Sc3P (121) surface (space group Pnma) by r2SCAN meta-GGA => E_surf 1.5 J m⁻²